Simulation summary

| Crystal | Space group | Functional | Cell volume per atom [A^3/atom] |
|---|---|---|---|
| ZrGeTe$_{3}$ | Pnma, No. 62 | DFT-r2SCAN | 33.6 |
| AgAs$_{2}$ | P2$_{1}$/c, No. 14 | DFT-r2SCAN | 22.9 |
| TmV$_{3}$O$_{9}$ | C2/c, No. 15 | DFT-r2SCAN | 17.8 |
| ZnSnP14 | Pnma | DFT-HSE06 | 21.3 |
| NbAu | Cmme | DFT-r2SCAN | 17.7 |
| Sr$_{5}$Bi$_{2}$O$_{2}$ | P4/mmm, No. 123 | DFT-r2SCAN | 28.9 |
| Ta8Ru | R-3 | r²SCAN+rVV10 | 17.3 |
| CaTiGeO5 | C2/c | DFT-r2SCAN | 12.1 |
| Li$_{3}$UO$_{4}$ | I4/mmm, No. 139 | r²SCAN+U | 10.5 |
| Zr$_{4}$AlC$_{2}$ | Cmcm, No. 63 | DFT-PBEsol | 16.3 |
| Al$_{2}$CTe | Pna2$_{1}$, No. 33 | DFT-r2SCAN | 18.7 |
| RuSi31 | Cm | DFT-r2SCAN | 20.1 |